Computed values

fluorine incorporated in place of oxygen in an amorphous oxide of In, Ga and Zn in the atomic ratio 3:1:2 (O site originally coordinated by four In atoms at 2.08, 2.16, 2.20 and 2.28 Å) was studied in HSE06 (relaxed in HSE06) (remark: a learned potential made the glass; not checked against measurements; one site in one model), where its E_CBM - E(+/−) equals -0.58 eV.

Within HSE06, interstitial H in non-crystalline In-Ga oxide of metal ratio In:Ga = 3:1 (mean across samples) (remark: a learned potential made the glass; not checked against measurements; the RPA puts such levels lower in energy) is found to have a charge transition level ε(+1/-1) below the CBM using the lowest-energy site of each charge state (-1 state restricted to the hydride) of -1.19 eV.